First-principles data

At the HSE06 level, Sb on Sn's site in Ba3Sn2O7 [I4/mmm] shows an E(+1/0) - E_VBM of 3.52 eV and an E_CBM - E(+1/0) of 0.02 eV.
At the HSE06 level, the As-As pair (As_{Te}–As_{Te}) in zinc-blende CdTe (remark: a lower state of As_Te–As_Te(+1) may be missing) shows an E(+2/+1) - E_VBM of 0.19 eV and an E_CBM - E(+2/+1) of 1.32 eV.
According to r2SCAN with HSE06 band edges, interstitial O in BaSrO2 [R-3m] (in the growth that favours it most) has a defect formation enthalpy with the Fermi energy at midgap of 1.16 eV.
According to r2SCAN with HSE06 band edges, Au in an interstitial position in A-La₂O₃ (remark: further charges may be stable) has a number of unpaired electrons (q = +3) of 0.00, a number of unpaired electrons (q = +2) of 1, a number of unpaired electrons (q = +1) of 0.00 and a number of unpaired electrons (q = -1) of 0.00.
At the HSE06 level, the N-C pair (N_{B}–C_{B}) in h-BN [P6₃/mmc] (remark: shallow levels aren't counted) shows a highest stable charge state q_max of 2 e.
At the r2SCAN level, the (0 1 0) face of Bi₁₁Ba₁₃O₃₆ [P1̄] (terminated by 4 O, with 2 O beneath) shows an isotropic surface stress f (tensile positive) of 0.1 N/m.
According to r2SCAN, the (0001) face of Pt₅Ba [P6/mmm] (terminated by half a layer of BaPt₂, with 3 Pt beneath) has a workfunction of 3.63 eV.
At the HSE06 level, the Sr-N pair (Sr_{La}–N_{O}) in rhombohedral perovskite AlLaO₃ (remark: the host may rearrange around N_O–Sr_La(+1)) shows a total magnetisation (charge state +1) of 1 Bohr magnetons.
According to r2SCAN, the (3 3 1) face of pyrochlore Pt₂Nd₂O₇ (terminated by 2 O, with O beneath, from the bulk band edges) (remark: 4f levels left out) has a valence band maximum below the vacuum level of 5.45 eV.
According to r2SCAN+rVV10, a random alloy of AgGaTe1.8S0.2 [I-42d] has a ⟨dNN(Ag–Te)⟩ of 2.77 angstrom, a ⟨dNN(Ag–S)⟩ of 2.55 angstrom, a ⟨dNN(Ga–Te)⟩ of 2.62 angstrom and a ⟨dNN(Ga–S)⟩ of 2.34 angstrom.
At the r2SCAN with HSE06 band edges level, RuAsSe [P2₁] shows a p-type doping limit above the VBM of 0.58 eV and an n-type doping limit below the CBM of 0.55 eV.
According to r2SCAN+rVV10 with HSE06 band edges, a F atom occupying an O lattice site in S₂I₂O₁₁ [P2₁/c] (position 4e, fractional coordinates 0.08, 0.67, 0.68, with the crystal's decomposition phases as atomic reservoirs) has a charge-state +1 formation energy (EF at the VB maximum) of -1.83 eV, a charge-state 0 formation energy (EF at the VB maximum) of 1.14 eV and a charge-state -1 formation energy (EF at the VB maximum) of 3.82 eV.